DFT results

The etch step *Ga + *OH + HBr(g) → *Ga-Br + H2O(g) (HBr turning OH into H2O) on GaN(10-10) passivated with a single OH on every outermost Ga and a single H on every outermost N (0.99 nm² supercell) was studied in r²SCAN+rVV10 (remark: the saddle covers only a later part of the step), where its Ga-Br distance at the transition state (a bond that the reaction forms) equals 2.56 Å, its O-H distance at the transition state (a bond that the reaction forms) equals 0.97 Å, its scissile Br–H bond length in the transition structure equals 2.32 Å and its scissile O–Ga bond length in the transition structure equals 2.49 Å.